crystal & symmetry & system & method & remark & result \\
\hline
gaseous Rh(MeCp)(CO) & - & name: carbonyl(methylcyclopentadienyl)rhodium & ωB97X-D3(BJ) & a ground state's spin is unsure & zero-point vibrational energy 3.259 eV \\
the gas-phase dissociative ionization e⁻ + BHFCl → BFCl⁺ + H + 2 e⁻ & - & - & CCSD(T)//ωB97X-D3(BJ) & not checked against measurements & 0 K thermochemical limit for the reaction 12.39 eV \\
the reaction Si2Cl6* → 2 SiCl3* on Si-terminated CoSi2(111) & - & - & optB88-vdW//rev-vdW-DF2 & not checked against measurements & ΔE of reaction with adsorbates at infinite separation -1.53 eV \\
H transfer from adsorbed CH$_{3}$OH to adsorbed acac, giving Hacac* + CH$_{3}$O*, on Ir(111) & - & Hacac: acetylacetone (enol), acac: acetylacetonate & optB88-vdW//rev-vdW-DF2 & not checked against measurements & ΔE of reaction with adsorbates at infinite separation 0.29 eV \\
monoclinic (P21/c) HfO2 with Zr on 50% of the cation sites & - & stress-free, one quasi-random Hf16Zr16O64 cell & r2SCAN+rVV10 & - & crystallographic density 8.000 g cm⁻³; effective polar phonon frequency ω$_{eff}$ 348 cm⁻¹ \\
a (001) superlattice of rock-salt MgO and BeO & - & 2 and 2 cation planes in turn, stress-free, space group P4/nmm & r2SCAN+rVV10 & not checked against measurements; the rock-salt cell is probably only metastable; the structure is a saddle, not a minimum & effective number of neighbours coordinating beryllium 4.2; maximum beryllium offset with respect to its site in the ideal structure 0.13 angstrom; maximum oxygen offset with respect to its site in the ideal structure 0.15 angstrom \\
bare Cu(111) against SiOCH (modelled by methylated amorphous SiO$_{2}$ with 2.8 Si-CH$_{3}$ and 1.4 OH per nm²) & - & initial uptake of triethylaluminium after the inhibitor (dimethylamino)trimethylsilane (100 Pa; a full layer wherever it stays), 10 Pa precursor partial pressure & transition-state theory on r2SCAN+rVV10 (no better than guessing on published processes) & this method missed its lab check on sticking probabilities; first steps on ideal surfaces, not a film's selectivity; one patch of a glass that a learned potential made; the slab may have a lower form; this approach missed its lab check on selectivity; uptake on Cu(111) may be too high & log10[uptake rate on Cu(111) / uptake rate on SiOCH] at 150 °C 11.9; log10[uptake rate on Cu(111) / uptake rate on SiOCH] at 250 °C 10.8; log10[uptake rate on Cu(111) / uptake rate on SiOCH] at 350 °C 9.6 \\
α-cristobalite SiO$_{2}$(101) with single silanols (one OH per surface Si) at 4.9 per nm² & - & reaction O-Zr(C5H5)(NMe2)2* + O3 → O-Zr(NMe2)2(C5H5O3)* (oxidant's insertion; following O-H* + ZrCp(NMe2)3 → O-Zr(C5H5)(NMe2)2* + HNMe2; the grafted Zr is bonded to one O of the surface), surface cell area 1.63 nm² & HSE06-D3(BJ)//r2SCAN+rVV10 & not checked against measurements; an electron probably moves on adsorption; the surface has already gained unpaired spins & E$_{ads}$ before reaction (negative = bound) -0.77 eV \\
gas-phase dissociation InMe(dmae)⁺ → InMe + dmae⁺ (rearranged) & - & dmae: 2-dimethylaminoethoxo & ωB97M-V//ωB97X-D3(BJ) & not checked against measurements & E$_{diss}$ at 0 K 1.76 eV \\
ScRuP & P-62m & r2SCAN structure & LAK & - & ρ₀λ product along a (constant mean free path approximation) 102 ×10⁻¹⁶ Ω m²; ρ₀λ product along c (constant mean free path approximation) 6.51 ×10⁻¹⁶ Ω m²; product of bulk resistivity and electron mean free path ρ$_{0λ}$ (constant λ, conductivity averaged over directions) 17.3 ×10⁻¹⁶ Ω m² \\
gas-phase reaction TaF4(hmds) → TaF4 + hmds & - & hmds: bis(trimethylsilyl)amido & a collision-limit estimate on ωB97M(2)//PBE0-D3(BJ) & not checked against measurements & log10 of an upper bound on the high-pressure rate constant in s⁻¹ at 200 °C -28.4; log10 of an upper bound on the high-pressure rate constant in s⁻¹ at 300 °C -19.7; log10 of an upper bound on the high-pressure rate constant in s⁻¹ at 400 °C -13.6 \\
dimerized Si(100)-(2×1) surface saturated with one H atom per dimer atom & - & reaction SiCl4 → SiCl3* + Cl* (opening one of the surface's Si-Si bonds), 1.18 nm² surface unit cell & r2SCAN+rVV10 & not checked against measurements; other bonds change too & reaction energy from the separated reactants to the adsorbed products -0.14 eV \\